First-principles data

[PET-OMat-S (machine-learned potential)] Sn5Ge4Si (Cm): lowest optical-branch frequency at the BZ center (negative for an imaginary mode) = 40.65 cm⁻¹
[LDA] Ga4P3As (P-4m2), -1.6% biaxial strain in the (001) plane: lowest optical-branch frequency at the BZ center (negative for an imaginary mode) = 70.95 cm⁻¹
[PET-OMat-S+D3(BJ) (machine-learned potential)] Ga3InSe3S (P3m1): lowest optical-branch frequency at the BZ center (negative for an imaginary mode) = 22.65 cm⁻¹
[PBEsol] Sc3AlN4 (R-3m): lowest optical-branch frequency at the BZ center (negative for an imaginary mode) = 151.6 cm⁻¹
[PBE+D3(BJ)] HfTaSe4 (P2/m), -2.4% biaxial strain in the (100) plane: lowest optical-branch frequency at the BZ center (negative for an imaginary mode) = 83.21 cm⁻¹
[PBEsol] TaAgO3 (Pm-3m), -2% equibiaxial strain in (001): lowest optical-branch frequency at the BZ center (negative for an imaginary mode) = -152.3 cm⁻¹
[MACE-MPA-0 (machine-learned potential)] AgPt2IrMo4 (Pmm2): lowest optical-branch frequency at the BZ center (negative for an imaginary mode) = 58.97 cm⁻¹
[MACE-MPA-0 (machine-learned potential)] Sc2BaSi2O8 (P-3c1): lowest optical-branch frequency at the BZ center (negative for an imaginary mode) = 35.20 cm⁻¹
[PBEsol] tetragonal BaTiO3 (P4mm), on the lattice of PbTiO3: lowest optical-branch frequency at the BZ center (negative for an imaginary mode) = 166.2 cm⁻¹
[MACE-MPA-0 (machine-learned potential)] AlCo2Ta (P4/mmm) (remark: doubtful: it relaxed to a cell whose proportions differ from the given one's by over 8%): lowest optical-branch frequency at the BZ center (negative for an imaginary mode) = 105.1 cm⁻¹
[PBEsol] ZnCdMg2O4 (P4mm), +1.6% strain applied along the [110] axis: lowest optical-branch frequency at the BZ center (negative for an imaginary mode) = 83.45 cm⁻¹
[SevenNet-l3i5+D3(BJ) (machine-learned potential)] B2NP (P-6m2) (remark: doubtful: it relaxed to a cell whose proportions differ from the given one's by over 8%): lowest optical-branch frequency at the BZ center (negative for an imaginary mode) = -358.9 cm⁻¹
[PBEsol] B2 AuZn (Pm-3m), +2% biaxial strain in the (001) plane, other dimensions held: lowest optical-branch frequency at the BZ center (negative for an imaginary mode) = 123.5 cm⁻¹
[PBE] zircon-type VLuO4, +1.5% strain applied along the [001] axis: lowest optical-branch frequency at the BZ center (negative for an imaginary mode) = 94.78 cm⁻¹
[SevenNet-l3i5 (machine-learned potential)] BCT-ZnO, P = 3 GPa: lowest optical-branch frequency at the BZ center (negative for an imaginary mode) = 39.49 cm⁻¹
[PBEsol] SrBa2O3 (P-3m1): lowest optical-branch frequency at the BZ center (negative for an imaginary mode) = 60.68 cm⁻¹